Computed values

formula & functional & remark & result \\
\hline
Pnma Ca3AsN(100) on P42/mnm SnO2(110) & r2SCAN+rVV10 & - & work per unit area to separate the interface into two free surfaces 1.58 J m⁻²; shortest nearest-neighbor distance across the interface 2.26 angstrom; interface dipole -3.63 eV \\
zirconium silicon selenide (001) [P4/nmm]/lead titanate (100) [P4mm] stack & r2SCAN+rVV10 & this method failed a lab check: work of separation & work per unit area to separate the interface into two free surfaces 0.409 J m⁻² \\